## defect chalcopyrite CdAl2Te4 [I-4]
PBEsol, with HSE06's band energies results
n-type weighted mobility μn(md*/m0)^(3/2): 51 cm²/Vs
μn (∥ c): 290 cm²/Vs

## Ge2ON2 [Cmc21]
r²SCAN results
formation enthalpy: -0.66 eV atom⁻¹

## BeCd4S5 [#82]
r2SCAN with independent particles and G0W0's gap, at long wavelengths results
zero-frequency birefringence at the independent-particle level: 0.009
long-wavelength refractive index (IPA): 2.26

## Ti4AlSe8 [#216]
r²SCAN results
atomic volume: 22.2 Å³/atom

## Al5Sc3O12 [#230]
Boltzmann equation in r2SCAN results
wave-like tunneling fraction of the lattice thermal conductivity at 300 K from the Boltzmann transport equation with r2SCAN: 32.08 %
max/min LTC anisotropy at 300 K (DFT-r2SCAN + BTE): 1.00
minimum principal component of κph(300 K) from the BTE at the r²SCAN level: 5.16 W m⁻¹ K⁻¹
mean phonon Γ/ω at 300 K (r2SCAN BTE): 2.57 %
BTE-calculated mean phonon thermal conductivity κph at 300 K using the r²SCAN functional: 5.16 W m⁻¹ K⁻¹

## SnSr4N4 [#2], (110)-oriented surface
r²SCAN results
remark: perhaps lowered by a distortion
surface formation energy: 0.82 J m⁻²

## Ag2BaSiS4 [#23]
r2SCAN+rVV10 results
remark: without LO-TO splitting
maximum zone-center phonon frequency (no LO-TO splitting): 516 cm-1

## K3I2Br [#164]
r²SCAN results
theoretical density: 3.00 g/cm³
energy above the convex hull of competing phases: 6 meV atom⁻¹
cohesive energy: 2.86 eV atom⁻¹